First-principles data

Calculations on In4GaAs3N8 (space group P3m1) with PET-OMAD-S (machine-learned potential) yield a lowest zone-center optical phonon frequency (negative if imaginary) of 33.68 cm^-1.

Calculations on beta-TeO3 (-1.5% biaxial strain in the (0001) plane) with DFT-PBEsol yield a lowest zone-center optical phonon frequency (negative if imaginary) of 196.3 cm^-1, an average ε∞ of 5.285 and an orientationally averaged refractive index in the long-wavelength limit of 2.299.

Experiment gives unstrained MgGa2O4 (spinel, Fd-3m) a refractive index of 2 (single crystal, at 300 nm, ellipsometry). Calculations on spinel MgGa2O4 (space group Fd-3m) (-1% biaxial strain in the (001) plane) with DFT-PBEsol yield a lowest zone-center optical phonon frequency (negative if imaginary) of 130.2 cm^-1, an average ε∞ of 3.665, an orientationally averaged refractive index in the long-wavelength limit of 1.915 and a ne − no of 0.003.

Calculations on rhombohedral Cr2S3 (chromium sulfide) (space group R-3) with MACE-MPA-0 (machine-learned potential) yield a lowest zone-center optical phonon frequency (negative if imaginary) of 136.9 cm^-1.

With PET-OMat-S (machine-learned potential), we obtain for tetragonal rutile SnO2 a lowest zone-center optical phonon frequency (negative if imaginary) of 26.06 cm^-1.

Calculations on tetragonal WCo2Al intermetallic (space group P4/mmm) (on the lattice of NbCo2Al) with DFT-PBE yield a lowest zone-center optical phonon frequency (negative if imaginary) of 142.5 cm^-1.

With DFT-PBE, we obtain for cubic perovskite LaAlO3 (-1% uniaxial strain along [110]) a lowest zone-center optical phonon frequency (negative if imaginary) of 134.6 cm^-1.

With GFN1-xTB (tight binding), we obtain for tetragonal Si3Sn (space group P-4m2) (-1.6% biaxial strain in the (001) plane) a lowest zone-center optical phonon frequency (negative if imaginary) of 70.18 cm^-1.

Calculations on trigonal Al2NP (space group P3m1) with DFT-r2SCAN yield a lowest zone-center optical phonon frequency (negative if imaginary) of 160.3 cm^-1.

Calculations on L12 Pd3Au (space group Pm-3m) (-1% biaxial strain in the (110) plane) with DFT-PBEsol yield a lowest zone-center optical phonon frequency (negative if imaginary) of 124.3 cm^-1.

With PET-OMat-S (machine-learned potential), we obtain for rhombohedral PbSi4 (lead silicide) (space group R3m) a lowest zone-center optical phonon frequency (negative if imaginary) of 30.76 cm^-1.

Calculations on rhombohedral AgInTe2 (silver indium telluride) (space group R-3m) with DFT-PBEsol yield a lowest zone-center optical phonon frequency (negative if imaginary) of 56.04 cm^-1.